Relaxed structures from a DFT study of interstitial H near the interface of Al2O3 on In0.5Ga0.5As(110)

They can include metastable forms and reference structures, such as a clean host or a free molecule. Learned potentials proposed many of the starting structures, and made any amorphous part.

A periodic cell (Al60As54Ga30H5In24O90, charge +1), relaxed in HSE06:
263
Lattice="11.849 0 0 0 12.4576 0 0.4713 -0.3127 30.4117" pbc="T T T"
As 1.646 4.073 0.16
As 7.371 8.244 0.164
As 1.624 12.446 0.312
As 7.827 4.116 0.421
Ga 3.24 5.939 0.503
Ga 9.098 1.886 0.626
Ga 8.905 6.433 0.642
As 1.917 8.191 0.604
Ga 8.951 10.015 0.7
As 7.766 12.266 0.826
Ga 2.804 2.07 0.884
Ga 2.847 10.455 0.899
H 8.597 12.279 2.097
In 0.254 4.103 2.397
In 6.175 4.128 2.518
In 6.11 8.188 2.465
In 0.197 12.351 2.532
As 10.509 2.014 2.619
As 4.492 2.1 2.639
As 4.493 6.133 2.611
As 10.432 6.147 2.555
In 0.191 8.196 2.628
As 10.449 10.253 2.629
As 4.476 10.251 2.67
In 5.9 12.4 2.728
As 1.71 4.096 4.601
As 7.687 4.078 4.642
As 7.65 8.221 4.594
As 1.746 12.384 4.648
Ga 3.091 2.036 4.715
Ga 9.041 2.001 4.662
Ga 3.144 6.121 4.686
Ga 9.046 6.161 4.653
As 1.773 8.2 4.687
Ga 3.089 10.302 4.738
Ga 9.009 10.298 4.671
As 7.636 12.391 4.693
In 0.138 -0.068 6.723
As 10.394 2 6.728
In 0.129 4.082 6.7
In 6.081 4.074 6.734
As 4.485 6.142 6.74
As 10.388 6.155 6.726
In 0.125 8.23 6.731
In 6.076 8.218 6.707
As 4.494 10.305 6.747
As 10.39 10.314 6.713
In 6.065 -0.058 6.797
As 4.465 2.013 6.767
As 1.723 -0.069 8.797
Ga 3.075 2.018 8.838
Ga 9.03 2.009 8.817
As 1.705 4.087 8.79
As 7.661 4.077 8.814
Ga 3.079 6.158 8.786
Ga 9.025 6.157 8.815
As 1.718 8.238 8.792
As 7.666 8.233 8.781
Ga 3.089 10.311 8.789
Ga 9.021 10.319 8.786
As 7.66 -0.061 8.852
As 4.469 6.154 10.817
As 4.491 10.312 10.806
As 10.37 10.321 10.844
In 11.978 -0.063 10.883
In 6.039 -0.043 10.923
As 4.441 2.015 10.908
As 10.379 2.013 10.891
In 6.051 4.077 10.891
In 11.983 4.078 10.9
As 10.39 6.157 10.889
In 6.059 8.223 10.857
In 11.974 8.247 10.88
As 1.752 -0.095 12.937
Ga 3.11 6.168 12.871
As 1.757 8.251 12.914
Ga 3.158 10.317 12.872
Ga 8.91 10.347 12.851
As 7.584 -0.02 13.019
Ga 3.109 1.993 13.019
Ga 8.977 2.023 12.956
As 1.765 4.085 12.952
As 7.602 4.101 12.997
Ga 8.993 6.162 12.953
As 7.612 8.221 12.954
In 11.845 -0.117 14.877
As 10.46 2.049 14.944
In 11.938 8.32 14.938
As 10.268 10.287 14.855
As 4.581 10.385 14.88
In 12.038 4.103 15.032
As 4.375 6.16 14.979
As 10.43 6.169 14.985
In 5.998 8.21 15.04
As 4.45 1.991 15.15
In 5.986 4.081 15.094
In 6.228 -0.009 15.314
Ga 2.602 6.455 16.689
Ga 3.013 10.298 16.735
As 1.616 -0.095 16.911
As 7.889 3.865 16.945
Ga 8.925 10.276 16.925
Ga 2.795 2.03 17.015
Ga 9.005 6.046 16.992
As 1.365 8.482 17.143
Ga 9.528 1.824 17.231
As 7.568 8.084 17.161
As 1.481 4.252 17.319
As 7.813 -0.003 17.435
H 3.963 10.406 18.004
H 7.123 3.975 18.246
O 3.579 6.635 18.323
O 10.324 9.971 18.289
O 10.755 2.785 18.422
O 9.95 5.529 18.83
O 3.388 1.447 18.889
Al 11.293 4.393 19.037
O 10.452 0.449 19.055
O 4.971 4.058 19.128
Al 10.979 11.323 19.205
Al 2.091 0.133 19.276
Al 3.783 5.279 19.394
Al 3.854 7.843 19.568
Al 7.03 8.437 19.606
O 5.157 9.019 19.576
Al 9.727 9.093 19.723
O 8.038 9.863 19.686
O 0.788 11.166 19.722
Al 11.145 1.797 19.934
O 8.751 7.65 19.86
Al 4.013 2.677 19.979
O 6.258 11.56 20.061
O 2.773 4.076 20.225
Al 8.988 6.017 20.232
O 3.192 11.277 20.247
O 1.09 1.353 20.253
O 2.293 8.367 20.343
Al 4.846 10.608 20.319
O 5.924 2.293 20.406
Al 6.228 4.01 20.384
O 0.724 5.715 20.42
O 7.336 5.376 20.524
O 4.513 6.493 20.513
Al 1.883 10.105 20.529
Al 6.308 0.669 20.747
O 10.93 3.595 20.699
O 11.267 8.523 20.678
O 10.06 10.722 20.765
Al 8.09 11.193 20.756
Al 0.787 7.396 20.894
O 8.034 0.517 21.106
O 6.688 7.938 21.381
Al 1.654 4.617 21.478
Al 5.929 6.313 21.59
O 10.659 1.2 21.684
O 3.536 2.133 21.662
Al 1.843 1.785 21.772
O 9.822 5.922 21.848
O 5.436 4.493 21.907
Al 11.169 9.939 21.97
O 5.242 0.412 22.074
O 1.175 9.957 22.143
O 4.97 10.185 22.097
Al 9.002 1.405 22.22
Al 10.211 4.19 22.209
O 7.744 10.481 22.39
O 1.131 3.2 22.505
Al 6.445 9.25 22.528
O 8.738 3.139 22.596
O 2.612 5.432 22.714
O 0.564 7.085 22.709
O 1.403 0.506 22.947
Al 11.458 0.419 23.043
Al 4.811 1.97 22.975
Al 10.622 7.15 22.973
O 5.186 6.58 23.16
O 10.415 8.876 23.188
Al 4.754 11.605 23.226
Al 4.309 5.02 23.317
O 11.033 11.239 23.292
O 8.927 0.436 23.704
O 11.124 4.376 23.694
Al 1.949 9.661 23.701
O 2.88 8.182 23.819
O 6.44 1.971 23.879
Al 1.954 6.62 23.897
Al 7.943 11.386 23.937
O 4.265 3.412 24.031
O 4.082 0.736 24.149
Al 7.593 3.301 24.096
O 3.188 10.899 24.114
O 6.127 8.726 24.16
O 6.244 11.688 24.193
Al 0.457 2.99 24.27
O 11.174 1.554 24.356
Al 4.517 7.643 24.376
Al 2.339 0.566 24.463
O 10.109 6.694 24.59
Al 10.71 10.04 24.591
O 6.915 4.74 24.659
O 3.582 6.031 24.902
O 0.689 9.684 24.91
O 8.862 10.287 24.95
O 2.05 2.235 24.957
Al 6.008 0.692 25.242
Al 9.504 1.283 25.207
Al 11.219 5.33 25.227
O 8.814 2.917 25.338
O 0.891 6.397 25.372
Al 3.686 2.783 25.559
O 12.078 3.842 25.828
O 7.705 0.477 25.949
Al 6.547 8.496 25.872
Al 3.304 11.02 25.945
O 2.042 -0.201 26.016
O 7.51 6.998 26.054
Al 9.257 7.015 26.115
O 4.816 8.16 26.096
O 5.002 1.793 26.328
Al 6.832 5.299 26.285
O 4.902 11.434 26.309
O 10.767 10.302 26.378
Al 3.772 5.616 26.628
O 2.989 3.988 26.72
O 10.195 5.648 26.735
O 2.511 9.704 26.81
Al 0.65 9.942 26.757
Al 8.966 10.093 26.764
O 10.078 1.406 26.86
O 7.123 9.801 26.907
Al 8.965 3.034 27.139
O 5.358 5.447 27.081
Al 1.171 6.805 27.104
Al 1.314 3.663 27.204
O 9.436 8.355 27.242
O 2.884 6.968 27.443
O 7.71 4.286 27.479
Al 3.744 8.563 27.464
O 12.163 8.265 27.606
Al 7.899 0.326 27.706
Al 5.739 10.711 27.676
Al 1.75 0.329 27.768
O 0.934 1.981 27.799
O 0.743 5.259 27.93
O 0.503 11.459 27.946
O 9.059 11.456 27.961
Al 4.945 1.19 28.067
O 3.369 0.554 28.247
Al 11.075 1.851 28.215
O 6.267 -0.145 28.285
O 8.038 1.969 28.268
O 10.391 3.5 28.292
Al 10.853 5.2 28.314
O 4.726 9.55 28.472
Al 10.628 8.24 28.575
Al 10.715 11.471 28.742
Al 6.945 3.29 28.846
O 5.425 2.541 29.023
O 10.523 6.597 29.326
O 10.702 0.698 29.475
O 10.582 9.796 29.456
H 4.699 5.82 29.718
H 1.476 8.044 29.822

A periodic cell (Al60As54Ga30H5In24O90, net moment 1 μB), relaxed in HSE06:
263
Lattice="11.849 0 0 0 12.4576 0 0.4713 -0.3127 30.4117" pbc="T T T"
As 1.71 4.272 0.213
As 7.31 8.308 0.206
As 7.732 4.153 0.418
Ga 3.242 10.548 0.446
Ga 3.252 6.177 0.549
As 1.796 0.25 0.551
Ga 8.843 6.472 0.607
As 1.952 8.351 0.59
Ga 9.019 1.945 0.651
Ga 8.929 10.041 0.702
As 7.735 12.303 0.847
Ga 2.935 2.377 0.997
H 8.59 12.315 2.102
In 0.243 4.219 2.405
As 10.399 6.247 2.533
In 6.092 8.323 2.529
In 0.125 0.035 2.572
As 10.455 2.149 2.626
In 6.188 4.245 2.577
In 0.218 8.275 2.57
As 10.46 10.33 2.611
As 4.512 6.241 2.662
As 4.409 10.332 2.653
As 4.567 2.192 2.751
In 5.89 12.42 2.766
As 1.742 0.003 4.642
As 1.703 4.175 4.617
As 7.676 8.313 4.621
As 7.651 0.015 4.712
Ga 9.03 2.098 4.69
As 7.701 4.183 4.689
Ga 3.142 6.204 4.703
Ga 9.069 6.253 4.662
As 1.757 8.27 4.675
Ga 3.089 10.366 4.723
Ga 9.036 10.386 4.677
Ga 3.08 2.116 4.752
In 0.153 0.004 6.729
As 10.4 2.067 6.748
In 0.135 4.149 6.719
As 10.402 6.226 6.744
In 0.141 8.296 6.733
In 6.082 8.295 6.714
As 10.41 10.383 6.724
In 6.069 0 6.806
As 4.47 2.077 6.795
In 6.076 4.149 6.757
As 4.486 6.219 6.759
As 4.486 10.372 6.751
As 1.735 -0.015 8.806
Ga 9.038 2.062 8.833
As 1.718 4.14 8.806
As 7.669 4.131 8.831
Ga 3.089 6.215 8.802
Ga 9.034 6.211 8.825
As 1.728 8.294 8.801
As 7.675 8.288 8.79
Ga 3.104 10.365 8.798
Ga 9.032 10.373 8.79
As 7.668 -0.009 8.861
Ga 3.088 2.071 8.861
As 4.481 6.191 10.831
As 4.503 10.351 10.812
As 10.382 10.361 10.847
In 6.053 -0.006 10.934
In 11.988 -0.021 10.887
As 4.457 2.054 10.929
As 10.389 2.054 10.909
In 6.068 4.117 10.911
In 11.994 4.117 10.91
As 10.401 6.196 10.9
In 6.07 8.261 10.863
In 11.985 8.286 10.885
As 1.762 -0.069 12.941
Ga 3.12 6.188 12.881
As 1.769 8.275 12.919
Ga 3.167 10.342 12.871
Ga 8.927 10.37 12.854
As 7.603 0.006 13.025
Ga 3.123 2.019 13.037
Ga 8.994 2.048 12.981
As 1.773 4.107 12.963
As 7.622 4.128 13.015
Ga 9.016 6.189 12.972
As 7.63 8.244 12.954
In 11.857 -0.105 14.883
As 10.28 10.297 14.857
As 4.606 10.401 14.858
As 10.46 2.054 14.983
In 12.043 4.104 15.043
As 4.392 6.167 14.981
As 10.453 6.184 15.005
In 6.009 8.218 15.031
In 11.962 8.339 14.955
In 6.012 4.093 15.117
As 4.464 2.01 15.165
In 6.239 0.008 15.312
Ga 2.611 6.441 16.686
Ga 3.067 10.33 16.73
As 1.635 -0.094 16.903
Ga 8.911 10.261 16.911
Ga 2.801 2.033 17.03
As 7.906 3.842 16.97
Ga 9.019 6.023 17.01
As 7.572 8.065 17.144
As 1.422 8.506 17.142
Ga 9.578 1.772 17.302
As 1.484 4.249 17.321
As 7.808 -0.02 17.436
H 4.052 10.484 17.966
H 7.104 4.008 18.242
O 3.572 6.586 18.324
O 10.303 9.956 18.272
O 10.785 2.799 18.459
O 3.372 1.424 18.898
O 9.954 5.514 18.851
O 10.456 0.454 19.015
O 4.953 4.016 19.145
Al 11.319 4.412 19.108
Al 10.951 11.309 19.197
Al 2.07 0.11 19.282
Al 3.765 5.236 19.406
O 5.139 8.968 19.535
Al 3.833 7.798 19.567
Al 7.008 8.394 19.587
Al 9.699 9.059 19.697
O 8.009 9.828 19.68
O 0.767 11.152 19.697
O 8.723 7.61 19.83
Al 11.135 1.79 19.957
Al 3.989 2.642 20.006
O 6.232 11.536 20.048
O 2.746 4.046 20.24
Al 8.97 5.986 20.246
O 3.173 11.22 20.214
O 1.072 1.342 20.255
O 2.263 8.319 20.319
Al 4.832 10.557 20.283
O 5.899 2.253 20.424
Al 6.208 3.966 20.406
O 0.679 5.664 20.396
O 7.322 5.328 20.528
O 4.495 6.455 20.514
Al 1.849 10.066 20.505
O 11.219 8.472 20.643
O 10.915 3.573 20.743
O 10.036 10.698 20.733
Al 8.063 11.161 20.749
Al 6.267 0.629 20.772
Al 0.75 7.362 20.883
O 7.998 0.483 21.11
O 6.683 7.885 21.357
Al 1.625 4.586 21.498
Al 5.909 6.274 21.591
O 10.603 1.171 21.673
O 3.508 2.093 21.678
Al 1.811 1.758 21.793
O 5.416 4.46 21.921
O 9.794 5.883 21.865
Al 11.13 9.893 21.948
O 5.003 10.111 22.042
O 5.19 0.371 22.087
O 1.11 9.87 22.09
Al 8.953 1.376 22.234
Al 10.176 4.148 22.251
O 7.753 10.442 22.382
O 1.125 3.177 22.539
Al 6.464 9.2 22.506
O 8.69 3.108 22.615
O 2.594 5.434 22.695
O 0.535 7.031 22.687
O 1.327 0.481 22.908
Al 11.409 0.386 23.032
Al 4.773 1.93 23.007
Al 10.604 7.109 22.982
O 5.161 6.556 23.151
O 10.394 8.833 23.177
O 10.987 11.202 23.247
Al 4.723 11.517 23.179
Al 4.277 4.995 23.33
Al 1.962 9.707 23.649
O 8.873 0.405 23.712
O 11.093 4.295 23.73
O 3.074 11.06 23.719
O 2.859 8.194 23.817
O 6.395 1.931 23.891
Al 1.93 6.615 23.892
Al 7.915 11.343 23.942
O 4.193 3.38 24.034
Al 7.528 3.264 24.117
O 6.153 8.67 24.135
O 6.204 11.601 24.176
O 4.11 0.753 24.257
Al 0.459 2.869 24.314
Al 2.361 0.261 24.383
O 11.097 1.502 24.359
Al 4.494 7.636 24.353
O 10.1 6.643 24.591
Al 10.729 10.019 24.568
O 6.857 4.712 24.675
O 3.558 6.012 24.877
O 0.689 9.675 24.85
O 8.889 10.257 24.932
O 1.996 2.008 24.96
Al 5.877 0.587 25.25
Al 9.451 1.254 25.217
Al 11.208 5.257 25.24
O 8.744 2.882 25.365
O 0.876 6.317 25.362
Al 3.597 2.632 25.511
Al 6.541 8.452 25.848
O 12.061 3.743 25.864
O 1.82 11.934 25.872
O 7.63 0.411 25.952
O 7.507 6.964 26.083
Al 9.261 7 26.111
O 4.798 8.158 26.06
Al 6.779 5.282 26.299
O 10.831 10.486 26.343
O 4.875 11.495 26.313
O 4.95 1.76 26.394
Al 0.782 10.483 26.529
Al 3.722 5.56 26.59
O 2.947 3.913 26.677
O 10.154 5.6 26.729
Al 9.01 10.113 26.729
O 7.15 9.78 26.84
Al 3.23 11.428 26.817
O 10.006 1.39 26.888
O 2.459 9.832 27.041
O 5.301 5.436 27.09
Al 1.133 6.772 27.103
Al 8.879 3.025 27.162
Al 1.296 3.636 27.25
O 9.477 8.394 27.174
O 2.86 6.953 27.377
Al 3.682 8.574 27.392
O 7.607 4.249 27.506
Al 5.809 10.676 27.597
Al 7.869 0.311 27.698
O 12.116 8.111 27.685
O 0.706 5.21 27.945
O 9.022 11.442 27.968
O 3.275 0.284 28.057
Al 4.921 1.098 28.067
O 0.911 2.043 28.06
O 0.476 11.625 28.113
Al 11.001 1.865 28.231
O 6.246 -0.195 28.309
O 7.943 1.948 28.282
O 10.298 3.499 28.31
Al 10.809 5.193 28.317
O 4.73 9.568 28.358
Al 10.637 8.233 28.56
Al 1.603 0.456 28.692
Al 10.652 11.477 28.779
Al 6.824 3.246 28.865
O 5.312 2.428 29.091
O 10.402 6.572 29.332
O 10.637 0.725 29.515
O 10.533 9.795 29.462
H 4.765 5.939 29.793
H 1.548 8.005 29.77

A periodic cell (Al60As54Ga30H5In24O90, charge -1), relaxed in HSE06:
263
Lattice="11.849 0 0 0 12.4576 0 0.4713 -0.3127 30.4117" pbc="T T T"
As 1.689 4.312 0.241
As 7.299 8.327 0.24
Ga 3.696 10.693 0.21
As 7.731 4.172 0.427
As 1.8 0.235 0.561
Ga 3.206 6.242 0.567
Ga 8.841 6.498 0.63
As 2.056 8.464 0.565
Ga 8.999 1.955 0.675
Ga 8.925 10.063 0.718
As 7.707 12.31 0.87
Ga 2.817 2.372 1.045
H 8.561 12.327 2.126
In 0.2 4.226 2.41
In 0.123 0.038 2.542
As 10.408 6.288 2.547
In 0.293 8.293 2.493
In 6.147 4.226 2.573
In 6.056 8.354 2.57
As 10.469 10.319 2.621
As 10.432 2.143 2.657
As 4.532 2.168 2.744
As 4.504 6.239 2.672
As 4.332 10.299 2.73
In 5.833 12.366 2.797
As 1.726 -0.03 4.648
As 1.685 4.151 4.621
As 7.664 8.292 4.644
As 7.632 -0.008 4.721
Ga 3.059 2.084 4.747
Ga 9.001 2.078 4.704
As 7.679 4.166 4.684
Ga 3.121 6.187 4.698
Ga 9.055 6.239 4.66
As 1.74 8.252 4.681
Ga 9.027 10.363 4.674
Ga 3.103 10.335 4.805
In 0.137 -0.034 6.72
In 0.115 4.108 6.712
In 6.052 4.112 6.745
In 0.116 8.253 6.713
In 6.058 8.26 6.723
As 10.391 10.347 6.734
In 6.05 -0.041 6.811
As 4.446 2.037 6.801
As 10.378 2.027 6.769
As 4.461 6.181 6.767
As 10.379 6.182 6.753
As 4.465 10.335 6.854
As 1.7 -0.073 8.825
Ga 9.015 2.004 8.848
As 1.686 4.082 8.814
As 7.642 4.071 8.831
Ga 3.06 6.158 8.799
Ga 9.006 6.153 8.821
As 1.698 8.238 8.797
As 7.651 8.232 8.804
Ga 9.009 10.319 8.788
As 7.643 -0.064 8.877
Ga 3.054 2.011 8.853
Ga 3.074 10.309 8.877
As 4.459 6.118 10.825
In 6.017 -0.079 10.935
In 11.961 -0.095 10.904
As 4.416 1.976 10.923
As 10.35 1.973 10.945
In 6.027 4.029 10.892
In 11.957 4.04 10.912
As 10.363 6.12 10.902
In 6.042 8.194 10.869
In 11.95 8.214 10.862
As 4.467 10.276 10.909
As 10.348 10.292 10.856
Ga 3.101 6.101 12.866
Ga 8.934 6.067 12.935
As 1.74 8.182 12.897
Ga 8.882 10.299 12.851
Ga 3.096 1.94 13.029
Ga 8.953 1.938 13.018
As 1.745 4.026 12.963
As 7.56 4.009 13.01
As 7.596 8.159 12.964
Ga 3.143 10.25 12.979
As 1.747 12.303 12.963
As 7.529 -0.095 13.056
In 11.807 8.155 14.8
As 10.262 10.22 14.829
In 11.873 12.251 14.919
As 10.457 1.942 15.009
In 12.018 4.007 15.042
As 10.343 6.016 14.954
As 4.363 6.079 14.972
In 5.992 4.014 15.139
In 6.004 8.115 15.057
As 4.508 10.247 15.059
As 4.448 1.925 15.154
In 6.177 -0.102 15.362
Ga 2.545 6.306 16.64
Ga 2.762 9.921 16.76
Ga 8.934 10.215 16.898
As 1.685 12.203 16.944
Ga 2.817 1.935 17.018
As 7.9 3.768 16.982
Ga 8.995 5.963 17.024
As 1.075 8.177 17.062
As 7.588 8.019 17.157
Ga 9.599 1.702 17.333
As 1.474 4.127 17.313
As 7.814 -0.087 17.431
O 3.539 6.62 18.232
H 3.481 9.479 18.201
H 7.111 3.886 18.269
O 10.348 9.974 18.254
O 10.756 2.817 18.471
O 9.95 5.516 18.837
O 3.394 1.44 18.892
O 10.502 0.473 18.967
O 4.953 4.076 19.098
Al 11.323 4.427 19.105
Al 11.002 11.327 19.174
Al 2.104 0.123 19.299
Al 3.793 5.332 19.379
Al 3.848 7.957 19.355
O 5.255 9.05 19.535
Al 7.054 8.436 19.593
Al 9.741 9.095 19.691
O 8.059 9.867 19.666
O 0.805 11.176 19.727
O 8.77 7.649 19.823
Al 11.157 1.813 19.948
Al 3.996 2.707 19.971
O 6.275 11.585 20.05
O 1.097 1.372 20.239
O 2.77 4.118 20.204
Al 8.984 6.021 20.236
O 3.239 11.229 20.173
Al 6.217 4.024 20.349
O 2.272 8.341 20.258
Al 4.902 10.589 20.34
O 5.913 2.307 20.389
O 0.674 5.69 20.358
O 4.541 6.601 20.386
O 7.334 5.377 20.489
Al 1.906 10.078 20.496
O 11.253 8.514 20.627
O 10.947 3.599 20.743
O 10.081 10.744 20.713
Al 8.098 11.211 20.727
Al 6.296 0.687 20.756
Al 0.778 7.391 20.841
O 8.03 0.541 21.085
O 6.744 7.927 21.361
Al 1.634 4.627 21.463
Al 5.892 6.35 21.522
O 10.628 1.192 21.647
O 3.529 2.142 21.644
Al 1.835 1.8 21.779
O 5.386 4.537 21.838
O 9.814 5.917 21.85
Al 11.177 9.931 21.928
O 5.211 0.409 22.061
O 1.159 9.894 22.078
O 5.047 10.147 22.073
Al 8.983 1.42 22.221
Al 10.202 4.188 22.242
O 7.791 10.495 22.364
O 1.149 3.22 22.516
Al 6.52 9.236 22.51
O 8.72 3.149 22.601
O 2.606 5.479 22.651
O 0.556 7.057 22.653
O 1.355 0.517 22.886
Al 11.437 0.422 23.017
Al 4.792 1.968 22.981
Al 10.63 7.145 22.967
O 5.157 6.605 23.089
O 10.429 8.871 23.154
O 11.029 11.237 23.227
Al 4.75 11.571 23.187
Al 4.285 5.038 23.282
Al 1.99 9.742 23.645
O 8.908 0.449 23.694
O 11.121 4.336 23.717
O 3.1 11.097 23.704
O 2.878 8.226 23.797
O 6.42 1.976 23.86
Al 1.947 6.649 23.864
Al 7.95 11.39 23.929
O 4.217 3.421 23.997
Al 7.557 3.304 24.102
O 6.199 8.69 24.123
O 4.137 0.782 24.22
O 6.241 11.651 24.164
O 11.124 1.545 24.336
Al 0.485 2.911 24.301
Al 4.517 7.666 24.312
Al 2.386 0.297 24.366
Al 10.761 10.054 24.55
O 6.881 4.754 24.646
O 10.121 6.682 24.577
O 3.575 6.034 24.833
O 0.716 9.709 24.84
O 2.027 2.048 24.927
O 8.926 10.301 24.906
Al 5.904 0.633 25.238
Al 9.477 1.296 25.208
Al 11.231 5.294 25.231
O 8.773 2.927 25.348
O 0.895 6.355 25.338
Al 3.618 2.687 25.488
O 12.087 3.779 25.85
Al 6.555 8.476 25.843
O 7.667 0.463 25.928
O 1.838 11.975 25.851
O 4.811 8.164 26.009
O 7.531 6.995 26.077
Al 9.286 7.038 26.103
Al 6.801 5.314 26.277
O 10.855 10.523 26.319
O 4.885 11.55 26.282
O 4.963 1.802 26.361
Al 0.799 10.528 26.525
Al 3.735 5.596 26.553
O 2.956 3.953 26.654
O 10.18 5.638 26.718
Al 9.041 10.153 26.707
O 7.181 9.828 26.791
Al 3.243 11.479 26.811
O 10.037 1.437 26.874
O 5.315 5.463 27.046
O 2.479 9.877 27.024
Al 1.143 6.809 27.088
Al 8.91 3.07 27.151
O 9.496 8.435 27.162
Al 1.31 3.67 27.251
O 2.872 6.986 27.332
Al 3.693 8.598 27.335
O 7.632 4.291 27.486
Al 5.841 10.723 27.55
Al 7.903 0.357 27.68
O 12.122 8.147 27.663
O 0.721 5.25 27.93
O 9.049 11.481 27.946
O 3.286 0.333 28.045
Al 4.936 1.143 28.046
O 0.923 2.08 28.056
O 0.487 11.667 28.103
Al 11.015 1.9 28.24
O 4.8 9.551 28.245
O 6.273 -0.146 28.259
O 7.975 1.991 28.264
O 10.319 3.541 28.303
Al 10.826 5.236 28.317
Al 10.653 8.269 28.56
Al 1.618 0.495 28.73
Al 10.668 11.512 28.791
Al 6.852 3.287 28.853
O 5.34 2.48 29.041
O 10.406 6.611 29.327
O 10.627 0.757 29.515
O 10.536 9.828 29.461
H 4.749 5.902 29.826
H 1.603 7.96 29.787
